{"compound": "zincblende InP", "system": "complex formed by substitutional Si on the In site and a vacant P site, charge 0, atom: P with 1 Si at 2.34 Å and 3 In at 2.57 to 2.59 Å, 2.3 Å from the defect", "method": "PBEsol ΔSCF on r²SCAN geometries", "remark": "such values missed their lab check, which had only other elements; one k-point can split like atoms by about 0.3 eV", "ΔE_B(P 2p) relative to the perfect crystal [eV]": 0.16}
{"compound": "HfSiO4", "space_group": "I41/amd", "system": "P on Si's site next to Si on Hf's site, charge +1, atom: P with 4 O at 1.51 to 1.56 Å, part of the defect", "method": "HSE06 ΔSCF on r²SCAN geometries", "remark": "such values missed their lab check, which had only other elements", "P 2p XPS chemical shift vs. P on the Si site (q = +1) [eV]": -0.61}